CaCO3 (P-1), neutral carbon self-interstitial, pure-element reservoirs, 30-atom supercell; PBEsol; E_f 4.10 eV
Pt4GaSn (P4/mmm), (1 0 1) facet, 3.4 Å thin film; HSE06; workfunction 5.10 eV
CsGdMnSe3 (Cmcm), neutral Se vacancy (next to 2 Mn), 36-atom cell; r2SCAN (remark: not the ground state; doubtful); cell spin magnetic moment 70.5 μ_B; largest local magnetic moment (spin contribution) 6.797 μ_B
wolframite InTaO4, yttrium replacing indium, substituted fraction x = 1/4; HSE06; theoretical largest energy gap near the Fermi level 5.376 eV; theoretical HOMO-LUMO energy gap ΔEHL 5.376 eV